- conversion of [TiO(H2O)5]²⁺ to [Ti(C2H4NO2)(OH)(H2O)3]²⁺ in water with uptake of one C2H5NO2 and loss of 2 H2O, ligand, in any protonation state: acetohydroxamate: r2SCAN-D4/SMD//B3LYP-D4 with no outer waters (remark: not checked against measurements, and ωB97M-V/SMD's mean absolute error on binding constants is 9.3 log units) decadic logarithm of K_eq at 25 °C 7.1
- amorphous mixed oxide of indium, gallium and zinc in the atomic proportions 1:2:1, O atom (bonded to 2 In and 2 Zn; 3.38 Å from the defect) at an O vacancy with one H 3.9 Å away (charge -1; as H on metal; the missing O was bonded to 1 In, 2 Ga and 1 Zn; the metals nearest to the vacant site are Ga at 1.8 Å, In at 2.0 Å, In at 2.2 Å, Zn at 2.5 Å and In at 3.2 Å): r2SCAN (remark: such values missed their lab check; a learned potential made the glass; the structure isn't a minimum in HSE06; metals trap two of the electrons, and in HSE06 such forms are almost never as stable as charge +1; the sign means little, as η is near 1) NQCC C_Q for ¹⁷O -1.78 MHz, asymmetry parameter of the nuclear quadrupole interaction 0.96
- barium-doped HfO2, antipolar orthorhombic phase (Pbca), 6.25% of cation sites doped, 3.12% of oxygen sites vacant as compensation, epitaxially strained to the (001) plane of the polar phase at 0% biaxial strain, in its own lowest-energy orientation, single Hf30Ba2O62 SQS: LDA (remark: not checked against measurements) ΔE relative to the polar Pca2_1 film -24.4 meV per formula unit
- AlN in the flat-layer P6_3/mmc-type hexagonal structure (planarity imposed), with Ca on 16.7% and Hf on 16.7% of cation sites, epitaxially strained to the (0001) plane of the wurtzite phase at 0% biaxial strain, single Al32Ca8Hf8N48 SQS: HSE06 on r2SCAN+rVV10 geometries (remark: this method missed its lab check) calculated energy band gap (counting any defect levels) 1.9 eV
- a free-standing (-111) film of 6 cation layers cut from monoclinic (P21/c) HfO2, with 2 H2O taken up on each face, doped with 2 N for O and 1 O vacancy per 44 Å² cell, dopants in the middle layers: r2SCAN+rVV10 (remark: not checked against measurements; sensitive to the arrangement of H) magnitude of the dopant-induced change in the vacuum potential step across the slab 0.31 eV
- Cu-for-Mo substitution at the coincidence interface of Si-terminated 3C-SiC(111) on tetragonal MoSi2(110), solute in place of Mo, 1.4 Å away from the interface plane, areal density one solute per 0.71 nm², 4:9 cell matching, rotation angle 0.1°, SiC in-plane strains of -2% and -2.3%: r2SCAN (remark: not checked against measurements; an idealized interface, with no sites tried inside the SiC) solute segregation energy, referenced to a substitutional site in bulk MoSi2 (negative values favour segregation) -1.41 eV
- the third transition state in the aqueous cleavage of the Mo-O bond of MoO2(OH)-OMoO2OH (a cluster model of MoO3) by HF2⁻, 2 further explicit waters, etchant at 1 mol/L, a path on which the metal first binds the new group; at this point: H transfer: B3LYP-D4/C-PCM distance between the central Mo and the leaving O 2.023 Å, imaginary frequency magnitude 581 cm⁻¹
- amorphous mixed oxide of indium, gallium and zinc in the atomic proportions 1:3:2, metal atom (of those within 4 Å) whose 1s level changes most at an O vacancy (charge +2): HSE06 on r2SCAN geometries (remark: such values missed their lab check; a learned potential made the glass; some sites include a lasting rearrangement of the glass) mean absolute ⁷¹Ga NQCC (C_Q) across 14 sites where that atom is Ga 29.4 MHz, minimum absolute ⁷¹Ga quadrupolar coupling constant C_Q among 14 sites where that atom is Ga 7.7 MHz, upper end of the range of unsigned ⁷¹Ga quadrupole couplings C_Q at 14 such gallium sites 65.6 MHz, 1σ dispersion of the absolute quadrupole coupling constant C_Q of gallium-71 over 14 sites occupied by gallium 15.6 MHz
- HCOOH adsorbed on Mo(110) precovered with 1.7 (CH3)3CN per nm², 1.75 nm² cell: optB88-vdW//rev-vdW-DF2 (remark: the same calculation in rev-vdW-DF2 missed its lab check on clean surfaces; the clean surface's cell may differ in width) shift in adsorption energy vs. the clean surface (positive if weaker) -0.06 eV
- Al2O3/In-terminated InP(001), O atom (bonded to 2 Al at 1.78 to 1.81 Å and 1 In at 2.15 Å; 4.8 Å from the defect's centre; 1.2 Å into the amorphous Al2O3 from the interface) at an In dangling bond (backed by two P and one O) (charge +1; 0.9 Å into the InP from the interface) in a stack: r2SCAN ΔSCF on HSE06 geometries (remark: atoms' shifts narrowly missed their lab check; one small model of the interface; includes a wider rearrangement of the stack) oxygen 1s binding energy minus its average over the interior of the amorphous Al2O3 lacking the defect 0.39 eV
- P21/c ZrO2 with 12.5% of the cations replaced by Y, charge-balanced by O vacancies at 3.12% site concentration, epitaxially strained to the (001) plane of the polar phase at +2% biaxial strain, in its own lowest-energy orientation, single Zr28Y4O62 SQS: r2SCAN+rVV10 (remark: not checked against measurements; a more distorted form of the stress-free polar phase is lower) ΔE relative to the polar Pca2_1 film -59.8 meV per formula unit
- α-Al2O3 (R-3c), Hf_Al center, charge state -1, free-carrier scattering neglected, defect concentration 1 × 10²⁰ cm⁻³, T = 300 K, RTA: r2SCAN + T-matrix and Boltzmann transport (remark: this method missed its lab check on dopants that give free carriers; the defect's scattering is probably a little low; may not be converged in the phonon mesh) upper cutoff frequency for 50% of the cumulative phonon thermal conductivity 5.3 THz, phonon mean free path ℓ at which the normalised accumulated κ is 50% 24 nm